First-principles data

| crystal | system | method | remark | result |
|---|---|---|---|---|
| pristine (0001) facet of Co | ordered monolayer of the phosphonic acid C12H27O3P (R-PO(OH)2 → RPO3H* + ½ H2, R = dodecyl) | rev-vdW-DF2 | this kind of calculation missed its lab check | packing density with the lowest energy per molecule (out of 3.17, 3.81 and 4.76) 4.76 molecules/nm² |
| uncovered (110) surface of SnO2 with the rutile structure | ordered monolayer of the thiol C11H22S (R-SH → RS* + H*, R = undec-10-enyl, H* on a surface anion) | rev-vdW-DF2 | this kind of calculation missed its lab check; sensitive to the slab's thickness | packing density with the lowest energy per molecule (out of 2.33, 3.11 and 4.66) 2.33 molecules/nm² |
| bare monoclinic ZrO2(-111) substrate | ordered monolayer of the alcohol C10H5F17O (R-OH → RO* + H*, R = 1H,1H,2H,2H-perfluorodecyl, H* on a surface anion) | rev-vdW-DF2 | this kind of calculation missed its lab check; at one density or more, protons moved, so the layer isn't quite the equation's product | packing density with the lowest energy per molecule (out of 2.25 and 3.38) 2.25 molecules/nm² |
| pristine (110) facet of Ta | ordered monolayer of the carboxylic acid C12H25NO2 (R-COOH → RCOO* + ½ H2, R = 11-aminoundecyl) | r2SCAN+rVV10 on rev-vdW-DF2 geometries | this kind of calculation missed its lab check; at one density or more, a carboxylate has bent over, and binds through its carbon too | packing density with the lowest energy per molecule (out of 3.72, 4.35 and 5.21) 3.72 molecules/nm² |
| pristine RuAl(110) | ordered monolayer of the phosphonic acid C18H39O3P (R-PO(OH)2 → RPO3H* + ½ H2, R = octadecyl) | BEEF-vdW on rev-vdW-DF2 geometries | this kind of calculation missed its lab check; r2SCAN+rVV10's magnetism here may be an artefact | packing density with the lowest energy per molecule (out of 3.19 and 3.99) 3.19 molecules/nm² |
| bare Al(111) | ordered monolayer of the amine C18H39N (R-NH2 → RNH2*, R = octadecyl) | optB88-vdW on rev-vdW-DF2 geometries | this kind of calculation missed its lab check | packing density with the lowest energy per molecule (out of 3.63, 4.15 and 4.84) 3.63 molecules/nm² |
| bare RuO2(110) | ordered monolayer of the phosphonic acid C6H7O3P (R-PO(OH)2 → RPO3H* + H*, R = phenyl, H* on a surface anion) | BEEF-vdW on rev-vdW-DF2 geometries | this kind of calculation missed its lab check; r2SCAN+rVV10's magnetism here may be an artefact; at one density or more, not every molecule is bonded to the surface; at one density or more, protons moved, so the layer isn't quite the equation's product; at one density or more, without spin, though the layer may be magnetic | packing density with the lowest energy per molecule (out of 2.55, 3.4 and 5.1) 2.55 molecules/nm² |
| pristine (110) facet of W | ordered monolayer of the phosphonic acid C18H39O3P (R-PO(OH)2 → RPO3H* + ½ H2, R = octadecyl) | optB88-vdW on rev-vdW-DF2 geometries | this kind of calculation missed its lab check | packing density with the lowest energy per molecule (out of 3.54, 4.04 and 4.72) 4.72 molecules/nm² |
| pristine (111) facet of Ni | ordered monolayer of the phosphonic acid C12H27O3P (R-PO(OH)2 → RPO3* + H2, R = dodecyl) | rev-vdW-DF2 | this kind of calculation missed its lab check | packing density with the lowest energy per molecule (out of 3.21, 3.85 and 4.81) 3.21 molecules/nm² |
| bare β-Ga2O3(010) | ordered monolayer of the carboxylic acid C11H5F17O2 (R-COOH → RCOO* + H*, R = 1H,1H,2H,2H-perfluorodecyl, H* on a surface anion) | rev-vdW-DF2 | this kind of calculation missed its lab check | packing density with the lowest energy per molecule (out of 1.46 and 2.91) 1.46 molecules/nm² |
| pristine (111) facet of Ir | ordered monolayer of the thiol C11H25NS (R-SH → RS* + ½ H2, R = 11-aminoundecyl) | rev-vdW-DF2 | this kind of calculation missed its lab check | packing density with the lowest energy per molecule (out of 3.93, 4.49 and 5.24) 3.93 molecules/nm² |
| pristine (111) facet of Ag | ordered monolayer of the carboxylic acid C8H8O2 (R-COOH → RCOO* + ½ H2, R = benzyl) | r2SCAN+rVV10 on rev-vdW-DF2 geometries | this kind of calculation missed its lab check | packing density with the lowest energy per molecule (out of 3.47, 3.97 and 4.63) 3.47 molecules/nm² |
| bare NiAl(110) | ordered monolayer of the sulfonic acid C6H6O3S (R-SO3H → RSO3* + ½ H2, R = phenyl) | optB88-vdW on rev-vdW-DF2 geometries | this kind of calculation missed its lab check | packing density with the lowest energy per molecule (out of 3.46 and 4.33) 3.46 molecules/nm² |
| pristine GaN(10-10) | ordered monolayer of the phosphonic acid C6H2F5O3P (R-PO(OH)2 → RPO3H* + H*, R = pentafluorophenyl, H* on a surface anion) | r2SCAN+rVV10 on rev-vdW-DF2 geometries | this kind of calculation missed its lab check; at one density or more, protons moved, so the layer isn't quite the equation's product | packing density with the lowest energy per molecule (out of 2.43, 3.04 and 4.06) 3.04 molecules/nm² |
| pristine (111) facet of Rh | ordered monolayer of the amine C12H27N (R-NH2 → RNH2*, R = dodecyl) | rev-vdW-DF2 | this kind of calculation missed its lab check | packing density with the lowest energy per molecule (out of 4.02, 4.6 and 5.36) 4.02 molecules/nm² |
| pristine α-Al2O3(1-102) | ordered monolayer of the carboxylic acid C19H38O2 (R-COOH → RCOO* + H*, R = octadecyl, H* on a surface anion) | BEEF-vdW on rev-vdW-DF2 geometries | this kind of calculation missed its lab check | packing density with the lowest energy per molecule (out of 2.74 and 4.11) 4.11 molecules/nm² |